Simulation summary

Within HSE06 on r2SCAN geometries, a Ga atom (bonded to 4 O at 1.84 to 1.87 Å) in amorphous indium gallium oxide with an atomic In:Ga ratio of 1:5 (undefected host, quenched structure no. 4) (remark: such values missed their lab check; a learned potential made the glass) is found to have a ⁷¹Ga NMR quadrupolar coupling parameter C_Q of -21.5 MHz. Within DFT (r2SCAN), a Ga atom (bonded to 4 O at 1.81 to 1.90 Å) in amorphous gallium zinc oxide with an atomic Ga:Zn ratio of 1:1 (undefected host, quenched structure no. 7) (remark: such values missed their lab check; a learned potential made the glass) is found to have a ⁷¹Ga NMR quadrupolar coupling parameter C_Q of 22.0 MHz and an EFG asymmetry parameter η of 0.33. A Ga atom (neighbours O at 1.80, 1.82, 1.86 and 1.89 Å; nearest metal Zn at 2.90 Å; 3.65 Å from the defect) at interstitial H (charge +1; as a hydroxyl; nearest metals Ga at 2.6 Å, In at 2.7 Å, In at 2.7 Å, Ga at 3.0 Å and Zn at 3.4 Å) in glassy InGaZnO₄ was studied in DFT (r2SCAN) (remark: such values missed their lab check; a learned potential made the glass; includes a lasting rearrangement of the glass), where its ⁷¹Ga NMR quadrupolar coupling parameter C_Q equals 13.6 MHz and its EFG asymmetry parameter η equals 0.84. A Ga atom (bonded to 4 O at 1.81 to 1.85 Å) in In-Ga-Zn oxide (amorphous, 1:2:1 metal atomic ratio) (undefected host, quenched structure no. 7) was studied in HSE06 on r2SCAN geometries (remark: such values missed their lab check; a learned potential made the glass), where its ⁷¹Ga NMR quadrupolar coupling parameter C_Q equals -18.9 MHz. Within DFT (r2SCAN), a Ga atom (bonded to 5 O at 1.85 to 2.16 Å) in In-Ga-Zn oxide (amorphous, 1:4:1 metal atomic ratio) (undefected host, quenched structure no. 3) (remark: such values missed their lab check; a learned potential made the glass) is found to have a ⁷¹Ga NMR quadrupolar coupling parameter C_Q of -13.0 MHz and an EFG asymmetry parameter η of 0.40. A Ga atom (with a share of the trapped electrons; neighbours O at 1.89, 1.90 and 1.97 Å; nearest metal Zn at 2.47 Å; 3.17 Å from the defect) at interstitial H (charge -1; as a hydroxyl; nearest metals Zn at 2.5 Å, Ga at 2.5 Å, Zn at 2.6 Å, Zn at 2.7 Å and Zn at 3.0 Å) in amorphous gallium zinc oxide with an atomic Ga:Zn ratio of 1:2 was studied in HSE06 on r2SCAN geometries (remark: such values missed their lab check; a learned potential made the glass; metals trap two of the electrons, and in HSE06 such forms are almost never as stable as charge +1; includes a lasting rearrangement of the glass), where its ⁷¹Ga NMR quadrupolar coupling parameter C_Q equals -23.3 MHz and its EFG asymmetry parameter η equals 0.38. A Ga atom (neighbours O at 1.83, 1.89 and 1.90 Å; H at 1.57 Å; nearest metal Ga at 3.12 Å; 1.57 Å from the defect) at interstitial H (charge -1; as H on metal; nearest metals Ga at 1.6 Å, Ga at 2.2 Å, Ga at 2.6 Å, In at 2.8 Å and Ga at 3.1 Å) in amorphous indium gallium oxide with an atomic In:Ga ratio of 1:2 was studied in HSE06 on r2SCAN geometries (remark: such values missed their lab check; a learned potential made the glass; usually not the lowest form at this charge), where its ⁷¹Ga NMR quadrupolar coupling parameter C_Q equals 19.1 MHz and its EFG asymmetry parameter η equals 0.15. Within LAK on r2SCAN geometries, a Ga atom (bonded to 5 O; 3.79 Å from the defect) at an O vacancy holding one H (charge -1; as H on metal; the missing O was bonded to 1 In, 2 Ga and 1 Zn; nearest metals In at 1.6 Å, Ga at 2.0 Å, Ga at 2.1 Å, Zn at 2.7 Å and Ga at 3.5 Å) in In-Ga-Zn oxide (amorphous, 2:3:1 metal atomic ratio) (remark: such values missed their lab check; a learned potential made the glass; it may ionize in a larger cell; metals trap two of the electrons, and in HSE06 such forms are almost never as stable as charge +1) is found to have a ⁷¹Ga NMR quadrupolar coupling parameter C_Q of 10.7 MHz.